First-principles data

Ag3AuS2 in R32, (0001) surface, 8.2 Å film
functional: DFT (LDA)
E$_{surf}$: 0.91 J/m^2

GaAl$_{2}$As$_{3}$ in #44
functional: DFT-PBEsol
a-axis length: 4.026 Å
lattice constant b: 12.06 Å
lattice constant c: 5.680 Å
ρ: 4.195 g/cm^3
⟨d$_{NN}$⟩: 2.461 Å
min. internuclear distance: 2.460 Å

SrFI in P4/nmm, sheet, 1 layer
functional: r2SCAN+D4+SOC
harmonic mean of the directional hole effective masses: 0.678 mₑ

YN in P63/mmc, O substituting for N, 1 in 24
functional: DFT-PBEsol
theoretical widest band gap in the vicinity of the Fermi level: 0.695 eV
theoretical energy gap between occupied and unoccupied states: 0.000 eV
measured: undoped YN (Fm-3m): band gap = 1.5 eV